Calculated properties

An F atom (bonded to Ta, and to 2 Mo of the surface) of intact adsorbed TaF5 on bare Mo(110) surface (adsorbate coverage of 0.89 per nm²) was studied in r2SCAN ΔSCF on r2SCAN+rVV10 geometries (remark: not checked against measurements; partly dissociated, with a bond stretched by over 18%), where its ΔE$_{B}$(F 1s) + Φ(adsorbate-free surface), relative to the average over 5 F bonded to Ta in gaseous TaF$_{5}$ equals -4.02 eV, its initial-state part of the F 1s shift (relative to F bonded to Ta in gaseous TaF5, a mean over 5 such atoms, after adding the adsorbate-free surface's work function) equals -0.54 eV and its final-state (screening) part of the F 1s shift (relative to F bonded to Ta in gaseous TaF5, a mean over 5 such atoms, after adding the adsorbate-free surface's work function) equals -3.48 eV.
Within r2SCAN on r2SCAN+rVV10 geometries, a C atom (in CH3; bonded to 3 H, and to Al of the surface) of the adsorbed product of the step OMe* → O* + CH3* (earlier: OMe is adsorbed alone) on bare Al(111) (coverage 0.91 per nm²) (remark: the product may have lower forms) is found to have a ground-state Bader charge of C of -0.73 e, a Bader charge on C in the core-hole state, including the charge of the hole of -1.34 e and a Bader electron gain ΔN of the adsorbate in response to core ionization (overestimates the transferred charge) of 0.33.
Au on Cd's site in wurtzite CdS (space group P63mc) was studied in HSE06 (remark: a charge may not be stable; a lower state may be missing; a further charge may be stable), where its highest thermodynamically stable charge state equals 2 e.
Within PBEsol ΔSCF on HSE06 geometries, an O atom (bonded to 2 Si at 1.66 to 1.85 Å and 1 Ga at 1.93 Å; 4.0 Å from the defect's centre; 0.5 Å into the amorphous SiO2 from the interface) at an O vacancy (charge +2; 1.4 Å into the amorphous SiO2 from the interface) in a stack of GaN(1$\bar{1}$00) with an overlayer of SiO$_{2}$ (remark: atoms' shifts narrowly missed their lab check; one small model of the interface; not converged with the cell's size) is found to have an O 1s core-level shift relative to the same atom in the defect-free structure of 2.67 eV and an O 1s core-level shift in the initial-state approximation, with respect to the same atom in the absence of the defect of 2.87 eV.
Within r2SCAN, Al on In's site with added F near the interface of amorphous HfO2 on amorphous In2O3 (6.7 Å into the amorphous In2O3 from interface 1) (remark: one site in one model; a metastable level in HSE06; the glass itself may hold the carrier; includes a wider rearrangement of the stack; the same calculation in HSE06 missed its lab check) is found to have a trap energy E$_{T}$ − E$_{V}$ for the 0/-1 transition, with respect to the a-In$_{2}$O$_{3}$ valence band of 0.63 eV.
Within r2SCAN+rVV10, a surface Co atom (bonded to H and 9 Co, and to O of the adsorbate; 0.1 Å above the adsorbate-free surface's top heavy atom) beside the adsorbed product of the step OH* → O* + H* (earlier: OH is adsorbed alone) on bare Co(0001) surface (adsorbate coverage of 1.19 per nm²) (remark: the product may have lower forms) is found to have a Co–H bond length of 1.80 Å, a minimum bond distance r$_{min}$(Co–Co) of 2.44 Å, a max. Co-Co bond distance of 2.56 Å and a bond length between surface Co and adsorbate O of 1.89 Å.
the aqueous oxidation of the Si-H bond of SiH2(OH)-H by peracetic acid (3 further explicit waters, etchant at 1 mol/L, multistep oxidation) was studied in ωB97M-V/C-PCM//B3LYP-D4 (remark: this method missed its lab check), where its Gibbs energy of activation at 25 °C taken as the largest increase from the reactants or any preceding minimum equals 104.7 kJ/mol and its log10 of the pseudo-first-order Eyring rate constant per bond in s⁻¹ at 25 °C and 1 mol/L etchant equals -5.5.
An O atom (bonded to 3 Ga; 3.75 Å from the defect) at an O vacancy (charge 0; the missing O was bonded to 3 Ga; nearest metals Ga at 1.5 Å, Ga at 1.7 Å, Ga at 2.9 Å, Ga at 3.0 Å and Zn at 3.5 Å) in amorphous Ga-Zn-O with Ga:Zn = 5:1 was studied in r2SCAN (remark: such values missed their lab check; a learned potential made the glass), where its ¹⁷O NMR quadrupolar coupling parameter C_Q equals 6.32 MHz and its quadrupolar asymmetry equals 0.32.
Rhenium on the aluminum site in nickel monoaluminide (NiAl) (space group Pm$\bar{3}$m) (Δμ$_{i}$ ≤ 0 and vacancy E$_{f}$ ≥ 0 as the only bounds on the rich limits, no limits from other compounds) was studied in PBEsol on r2SCAN geometries (remark: not checked against measurements), where its solution energy of Re under Ni-rich conditions, relative to bulk Re equals 1.31 eV and its solution energy of Re under Al-rich conditions, relative to bulk Re equals 2.43 eV.
Within rev-vdW-DF2, the reaction (CH3)2NNH2* → CH3N(CH2)NH2* + H* on Ir(111) precovered with 2.5 Me-amd per nm² (1.61 nm² cell, Me-amd: N,N'-dimethylacetamidinate) (remark: this method missed its lab check on clean surfaces' barriers; the clean surface's cell may differ in width) is found to have a coverage-induced shift of the transition-state energy from its clean-surface value, both relative to the gas phase of 0.83 eV.
Within HSE06, an O vacancy holding one H in amorphous In-Si oxide (In:Si = 14:1) (mean over sites) (remark: a learned potential made the glass; not checked against measurements; the RPA puts such levels lower in energy; some of its traps are shallow in r2SCAN, and may ionise in a larger cell; leaves out sites that trap nothing; at some sites another trap is over 1 eV lower) is found to have an E$_{CBM}$ - E(-/+) of -1.11 eV and an energy of the conduction band minimum relative to the (+1/-1) transition level, after any downhill hop at each charge of -1.34 eV.
Within r2SCAN, an O atom (bonded to 2 In and 2 Zn; 2.65 Å from the defect) at an O vacancy with two H 4.3 Å away (charge 0; as two H on metals; the missing O was bonded to 4 In; the metals nearest to the vacant site are In at 2.2 Å, In at 2.7 Å, In at 2.7 Å, In at 2.9 Å and Zn at 3.0 Å) in amorphous In-Zn-O with In:Zn = 1:2 (remark: not checked against measurements; a learned potential made the glass; includes a lasting rearrangement of the glass; with the core hole its sign may differ) is found to have an O 1s BE shift (initial state only) vs. mean O BE of the defect-free film of -0.04 eV and an O 1s BE shift (initial state only, same atom, defective minus pristine) of 0.10 eV.